Simulation summary

At the optB88-vdW//rev-vdW-DF2 level, the reaction HCOOH* → COOH* + H* on Mo(110) precovered with 2.7 CH2CHCH2 per nm² (1.12 nm² cell) (remark: the same calculation in rev-vdW-DF2 missed its lab check on clean surfaces' barriers; the barrier may be far too high, as the path may not begin at the reactant's lowest pose) shows an activation energy from the adsorbed reactant of 0.46 eV.
At the r2SCAN+rVV10//rev-vdW-DF2 level, surface decomposition of AlCl3* to AlCl2* + Cl* on the Al termination of NiAl(100) (remark: the same calculation in rev-vdW-DF2 missed its lab check) shows an activation energy from the adsorbed reactant of 0.34 eV and an E_TS − E(gas-phase reactant) of -2.57 eV.
At the RPBE//rev-vdW-DF2 level, the reaction Rh(cod)(Cp)* → Rh(cyclo[CCH2CH2CHCHCH2CH2CH])(Cp)* + H* on Rh(211) precovered with 7.9 O per nm² (1.78 nm² cell, cod: 1,5-cyclooctadiene) (remark: the surface itself rearranges; the layer rearranges into a higher form than its reference, and a lower one may exist; an adsorbate's ring lies on the surface, and has nearly left its metal; the barrier may be too high, as the path starts above the reactants' lowest state; the reactant is unbound in this method, so this means little) shows an activation energy from the adsorbed reactant of 0.58 eV.
At the optB88-vdW//rev-vdW-DF2 level, Pt(CH2CCH2)(ads) → Pt(ads) + CH2CCH2(ads) on Pt(111) (remark: the same calculation in rev-vdW-DF2 missed its lab check; the saddle has no imaginary mode on a rigid slab) shows an activation energy from the adsorbed reactant of 0.68 eV.
According to optB88-vdW//rev-vdW-DF2, the reaction Ru(Me-amd)2(CO)2* → Ru(Me-amd)2(CO)* + CO* on Ru(0001) precovered with 15.7 Zn per nm² (1.59 nm² cell, Me-amd: N,N'-dimethylacetamidinate) (remark: the same calculation in rev-vdW-DF2 missed its lab check on clean surfaces' barriers) has an activation energy from the adsorbed reactant of 1.19 eV and an E_TS − E(gas-phase reactant) of 0.40 eV.
At the rev-vdW-DF2 level, the dissociation of adsorbed HCOOH into adsorbed COOH and H on CO-precovered Ir(211) (9.1 CO per nm²) (1.09 nm² cell) (remark: this method missed its lab check on clean surfaces' barriers) shows an activation energy from the adsorbed reactant of 0.73 eV and a reverse reaction barrier with respect to separately adsorbed products of 1.15 eV.
At the r2SCAN+rVV10//rev-vdW-DF2 level, CH3CH* dissociating to CH3C* + H* on Al/Cu-terminated η2-CuAl(001) (b < c < a) (remark: the same calculation in rev-vdW-DF2 missed its lab check) shows an activation energy from the adsorbed reactant of 1.52 eV.
At the RPBE//rev-vdW-DF2 level, WCl6* → WCl5* + Cl* on I-precovered, Si-terminated tetragonal WSi2(112) (4.8 I/nm²) (1.24 nm² cell) (remark: the layer rearranges into a higher form than its reference, and a lower one may exist; the saddle has no imaginary mode on a rigid slab; the reactant is unbound in this method, so this means little) shows an activation energy from the adsorbed reactant of 0.66 eV.